Simulation summary

Q: What does GGA-PBEsol give for the band of the O-H stretch of hydrogen-bonded OH bonded to Si (one mode per cell) at the reacting site before the step O-HfCl3* + NH3 → O-HfCl2(NH2)* + HCl (earlier: HfCl4 binds at O-H and loses Cl as HCl) on low-cristobalite SiO<sub>2</sub>(101) (single-silanol coverage: 4.9 nm⁻²) (1.6 nm² cell) (remark: such values missed their lab check in r2SCAN+rVV10)?
A: The ν̃_harm is 3441 1/cm.